amorphous HfO2 with 6.7 OH per nm², tetrakis(dimethylamido)hafnium adsorbed on a full inhibitor layer of 1,2-ethanedithiol (bound by ethanedithiol + OH* → C2H5S2* + H2O; 3.3 per nm²), 1.19 nm² cell
functional: transition-state theory on optB88-vdW//r2SCAN+rVV10
remark: not checked against measurements; one patch of a glass that a learned potential made; with estimated vibrations
Arrhenius E_a for molecular desorption at 250 °C: 0.98 eV
log10(k_des/s⁻¹) for molecular desorption at 150 °C: 8.8
log10(k_des/s⁻¹) for molecular desorption at 250 °C: 11.0
log10(k_des/s⁻¹) for molecular desorption at 350 °C: 12.5